{"compound": "Sc₂AsPO₈", "space_group": "Amm2", "method": "revTPSS", "remark": "doubtful: it includes the strain energy of another functional's geometry", "alloy formation enthalpy from the Cmcm parent compounds ScPO₄ and ScAsO₄ [meV atom⁻¹]": 6.963}